{"compound": "Sr2Au3Si", "space_group": "Pmm2", "method": "PBEsol", "lowest optical phonon at the zone centre (negative if imaginary) [cm⁻¹]": 54.54}
{"compound": "Pd2P", "space_group": "Fm-3m, #225", "system": "cell parameters taken from Cu2P", "method": "PBEsol", "lowest optical phonon at the zone centre (negative if imaginary) [cm⁻¹]": 222.1, "electron-phonon coupling constant λ": 0.632, "electrons' mean free path at 300 K [nm]": 7.110}
{"compound": "Cs2InGaH4", "space_group": "Amm2", "method": "PBEsol", "bulk modulus [GPa]": 17}
{"compound": "CaZn3O4", "space_group": "R3m, #160", "method": "LDA", "electron effective mass [electron masses]": 0.21}